First-principles data

crystal & system & method & remark & result \\
\hline
freestanding HfO2 membrane with (010) faces and 8 cation layers, derived from the polar oIII polymorph (Pca2_1) & polar axis along c, 2 H2O adsorbed on each surface per 26 Å² cell & r2SCAN+rVV10 & not checked against measurements & effective coordination number in cation layer 1 (counted from the surface, mean of both faces) 6.8; effective coordination number in cation layer 2 (counted from the surface, mean of both faces) 6.8; effective coordination number in cation layer 3 (counted from the surface, mean of both faces) 6.8; effective coordination number in cation layer 4 (counted from the surface, mean of both faces) 6.8 \\
freestanding (110)-oriented tetragonal Hf0.5Zr0.5O2 (P42/nmc) thin film with a thickness of 6 cation layers & cations ordered in alternating Hf and Zr planes, 1 NH3 added to each face of the 26 Å² surface cell, Miller indices for a 3.6 × 3.6 × 5.2 Å cell & r2SCAN+rVV10 & not checked against measurements; it may have no barrier to the lower form; only metastable & effective coordination number in cation layer 1 (counted from the surface, mean of both faces) 6.2; effective coordination number in cation layer 2 (counted from the surface, mean of both faces) 6.9; effective coordination number in cation layer 3 (counted from the surface, mean of both faces) 6.5 \\
freestanding ZrO2 membrane with (011) faces and 8 cation layers, derived from the polar oIII polymorph (Pca2_1) & polar direction c, strained -3% along both in-plane directions, compensating ions added per 36 Å² cell: 1 OH⁻ on the positive side, 1 H⁺ on the negative side & r2SCAN+rVV10 & not checked against measurements; it may have no barrier to the lower form; only metastable & effective coordination number in cation layer 1 (counted from the polarization's positive face) 5.5; effective coordination number in cation layer 2 (counted from the polarization's positive face) 6.5; effective coordination number in cation layer 3 (counted from the polarization's positive face) 6.8; effective coordination number in cation layer 4 (counted from the polarization's positive face) 6.6; effective coordination number in cation layer 5 (counted from the polarization's positive face) 6.9; effective coordination number in cation layer 6 (counted from the polarization's positive face) 6.9 \\
a free-standing (112) film of 6 cation layers cut from anatase (I41/amd) TiO2 & at +2% biaxial strain, bare & r2SCAN+rVV10 & not checked against measurements & effective coordination number in cation layer 1 (counted from the surface, mean of both faces) 4.1; effective coordination number in cation layer 2 (counted from the surface, mean of both faces) 5.9; effective coordination number in cation layer 3 (counted from the surface, mean of both faces) 5.9 \\